Simulation summary

According to r2SCAN+rVV10, Cu_2 cluster adsorbed on a freestanding MoS2 monolayer with a top-side S vacancy concentration of 1/16 (minimum-energy piled-up or vertical arrangement) has a shortest Cu-Cu distance in the cluster of 2.23 Å, a shortest distance to a surface S atom of 2.25 Å, a Bader charge transfer from the cluster to the support (positive when the cluster loses electrons) of 0.27 e, a cluster net spin magnetic moment from Hirshfeld analysis of 0.0 Bohr magnetons and a binding energy of the cluster to the surface, relative to the free cluster in the same frozen geometry (positive if bound) of 1.85 eV.